Simulation summary

formula & space group & theory & remark & formation enthalpy [eV atom⁻¹] & observed \\
\hline
Mo2RhAl & Pmmm, No. 47 & DFT-PBEsol & - & -0.2 & - \\
Fe2As2O7 & C2/m, No. 12 & vdW-DF-cx & - & -1.1 & - \\
2H-WSe2 & P63/mmc & r2SCAN+D3(BJ)-ATM & - & -0.6 & formation enthalpy -185.5 kJ/mol (powder, 298.15 K, fluorine combustion calorimetry) \\
Sn2SSe & C2/m & r2SCAN+rVV10+SOC & - & -0.4 & - \\
CaScZn4 & Pmmm & vdW-DF2 & - & -0.4 & - \\
Mg6Te5S & Pm, No. 6 & vdW-DF-cx & - & -1.0 & - \\
Sc2RuIn & P4/mmm, No. 123 & r2SCAN+SOC & - & -0.7 & - \\
Zr2PdPtCu2In2 & P-4m2, No. 115 & hybrid DFT (HSE06) & - & -0.7 & - \\
TiTaCSi & Pmm2, No. 25 & DFT (LDA) & doubtful: it includes the strain energy of another functional's geometry & -0.3 & - \\
Sr2N2Cl & C2/c, No. 15 & r2SCAN-L & - & -1.3 & - \\
ZrPdAg & P4/nmm, No. 129 & SCAN+rVV10 & - & -0.4 & - \\
Sr2CuO4 & I4/mmm, No. 139 & r2SCAN+rVV10 & - & -2.1 & - \\
RhPt & R-3m, No. 166 & PET-OMAD-S (machine-learned potential) & - & 0.0 & - \\
SrIn2PbCl6 & R3, No. 146 & hybrid DFT (HSE06) & - & -1.5 & - \\
LuIrSi3 & I4mm, No. 107 & rev-vdW-DF2 & - & -0.6 & - \\
InGeSb & P6_3mc, No. 186 & DFT (LDA) & doubtful: it includes the strain energy of another functional's geometry & 0.1 & - \\
Hf2MnVPt4 & Cmmm & DFT-PBEsol & doubtful & -0.7 & - \\
BaPtNiAs2 & I-4m2 & SevenNet-0 (machine-learned potential) & - & -0.7 & - \\
CaInMnF6 & P312 & DFT-PBEsol & - & -2.7 & - \\
FrNiH & Cmcm, No. 63 & optB88-vdW & - & 0.0 & - \\
Sr2CaLaIr & P4/mmm, No. 123 & BLYP & - & -0.3 & - \\
Cd3HgSn4Se4 & P3m1, No. 156 & DFT (r2SCAN) & doubtful: this method may have relaxed the cell to another structure than the given one & -0.2 & - \\
InGaSb2 & Cm, No. 8 & DFT-PBEsol & - & -0.1 & - \\
WHfO4 & Imm2, No. 44 & hybrid DFT (HSE06) & - & -2.3 & - \\
GaTaO4 & F-43m, No. 216 & DFT (LDA) & doubtful: it includes the strain energy of another functional's geometry & -2.6 & - \\
MoNi5 & P-62m, No. 189 & PET-OMat-S (machine-learned potential) & - & -0.1 & - \\
Mg2Cd3Se3Te2 & R3m, No. 160 & DFT (r2SCAN) & - & -0.9 & - \\
Ni4GeSi & P4/mmm, No. 123 & MS-PBEl & - & -0.3 & - \\
LuTiAl6 & P-6m2, No. 187 & PET-OMat-S (machine-learned potential) & - & -0.3 & - \\
ZrTiSe3Te & P3m1 & mBEEF & doubtful: it includes the strain energy of another functional's geometry & -1.2 & - \\
Na3TaSe2S2 & Fmm2, No. 42 & SevenNet-0 (machine-learned potential) & - & -1.0 & - \\
Ta4Mo3 & P6/mmm, No. 191 & SevenNet-l3i5 (machine-learned potential) & - & -0.1 & - \\